First-principles data

Formula  Space group  Functional  Bulk resistivity × MFP, basal plane [10⁻¹⁶ Ω m²]  ρλ along the c-axis [10⁻¹⁶ Ω m²]
IrNi  P4/mmm  DFT (PBEsol)  4.606  5.175